With r2SCAN on r2SCAN+rVV10 geometries, we obtain for a surface Mo atom (bonded to H, O and 10 Mo; 1.1 Å below the adsorbate-free surface's top heavy atom) beside intact adsorbed SiH4 on 0.5 ML O(3-fold hollow)/Mo(110)-(2×1) (0.89 nm⁻² coverage) (remark: at best metastable, as a reacted form is lower) a Bader charge on Mo in the ground state of 0.42 e and a net Bader charge of the core-ionized molybdenum atom, core-hole charge included of -0.02 e.